Computed values

Q: What does r²SCAN give for an O atom (bonded to 3 In at 2.08 to 2.19 Å) in In-Zn-O in the amorphous phase (In:Zn at. ratio 5:1) (defect-free, melt-quenched sample 2) (remark: such values missed their lab check; a learned potential made the glass)?
A: The ¹⁷O C_Q is 4.15 MHz and the asymmetry parameter of the nuclear quadrupole interaction is 0.70.

Q: What does HSE06 on r2SCAN geometries give for an O atom (bonded to 2 In, 1 Ga and 1 Zn at 1.96 to 2.19 Å) in a-In–Ga–Zn–O with cation ratio In:Ga:Zn = 2:2:1 (defect-free, melt-quenched sample 5) (remark: such values missed their lab check; a learned potential made the glass)?
A: The ¹⁷O C_Q is 4.75 MHz.

Task: estimate the r²SCAN result for an O atom (bonded to 1 In and 3 Zn; 3.68 Å from the defect) at interstitial H (charge +1; as a hydroxyl; nearest metals Zn at 2.4 Å, Zn at 2.6 Å, Zn at 2.6 Å, In at 2.7 Å and Zn at 2.8 Å) in In-Zn-O in the amorphous phase (In:Zn at. ratio 1:2) (remark: such values missed their lab check; a learned potential made the glass).
Answer: ¹⁷O C_Q 2.12 MHz and asymmetry parameter of the nuclear quadrupole interaction 0.34

Task: estimate the HSE06 on r2SCAN geometries result for an O atom (bonded to 1 In and 3 Zn at 1.91 to 2.13 Å) in a-In–Ga–Zn–O with cation ratio In:Ga:Zn = 1:1:4 (defect-free, melt-quenched sample 4) (remark: such values missed their lab check; a learned potential made the glass).
Answer: ¹⁷O C_Q 3.24 MHz

Task: estimate the LAK on r2SCAN geometries result for an O atom (bonded to 1 In, 1 Ga and 1 Zn; 3.21 Å from the defect) at interstitial H (charge +1; as a hydroxyl; nearest metals In at 2.6 Å, In at 2.6 Å, Zn at 2.8 Å, Ga at 3.0 Å and Ga at 3.0 Å) in InGaZnO₄ in a low-density amorphous state at 5.53 g/cm³ (remark: such values missed their lab check; a learned potential made the glass).
Answer: ¹⁷O C_Q 4.54 MHz

Task: estimate the HSE06 on r2SCAN geometries result for an O atom (bonded to 3 Ga; 2.59 Å from the defect) at an O vacancy (charge 0; the missing O was bonded to 3 Ga; nearest metals Ga at 1.6 Å, Ga at 1.6 Å, Ga at 2.4 Å, Ga at 3.2 Å and Zn at 3.4 Å) in a-In–Ga–Zn–O with cation ratio In:Ga:Zn = 1:2:1 (remark: such values missed their lab check; a learned potential made the glass).
Answer: ¹⁷O C_Q 5.10 MHz

Q: What does r²SCAN give for an O atom (neighbours Zn at 1.99 Å (which has 3 O), In at 2.15 Å (6 O), In at 2.17 Å (6 O); 2.88 Å from the defect) at interstitial H (charge -1; as H on metal; nearest metals Zn at 1.6 Å, In at 1.8 Å, In at 3.0 Å, Ga at 3.2 Å and In at 3.2 Å) in a-In–Ga–Zn–O with cation ratio In:Ga:Zn = 4:1:1 (remark: such values missed their lab check; a learned potential made the glass; usually not the lowest form at this charge)?
A: The ¹⁷O C_Q is 2.57 MHz and the asymmetry parameter of the nuclear quadrupole interaction is 0.63.

Q: What does LAK on r2SCAN geometries give for an O atom (bonded to 1 In, 1 Ga and 1 Zn at 1.82 to 2.07 Å) in a-In–Ga–Zn–O with cation ratio In:Ga:Zn = 1:3:2 (defect-free, melt-quenched sample 7) (remark: such values missed their lab check; a learned potential made the glass; the sign means little, as η is near 1)?
A: The ¹⁷O C_Q is 3.63 MHz.